According to BEEF-vdW, RbKPb$_{2}$S$_{3}$ in Cm, monoclinic (remark: doubtful: the cell and its end members may not have kept one structure) has a K$_{2}$Pb$_{2}$S$_{3}$–Rb$_{2}$Pb$_{2}$S$_{3}$ mixing energy (C2/m endmembers as reference) of 0.117 meV per atom.